DFT results

Q: What does r2SCAN meta-GGA give for Cs2MnSe2 (space group Ibam, no. 72)?
A: The formation enthalpy is -1.31 eV atom⁻¹.

Task: estimate the r2SCAN meta-GGA result for RbZnIn2P3 (space group P3m1, no. 156).
Answer: formation enthalpy -0.45 eV atom⁻¹

Q: What does r²SCAN+rVV10 give for CsBiSe2 (space group R-3m, no. 166)?
A: The formation enthalpy is -0.92 eV atom⁻¹.

Q: What does GGA-PBE give for LuTiO3Cl (space group C2/m, no. 12)?
A: The formation enthalpy is -3.05 eV atom⁻¹.

Q: What does r²SCAN+rVV10 give for CuHgTeI (space group Pmma, no. 51)?
A: The formation enthalpy is -0.18 eV atom⁻¹.

Q: What does r²SCAN+D4 give for SbBO3 (space group Pna21, no. 33)?
A: The formation enthalpy is -1.96 eV atom⁻¹.

Task: estimate the GGA-PBE result for CaNiSi2 (space group Cmcm, no. 63).
Answer: formation enthalpy -0.59 eV atom⁻¹

Task: estimate the r2SCAN meta-GGA result for Y3Tl2 (space group P4/mbm).
Answer: formation enthalpy -0.45 eV atom⁻¹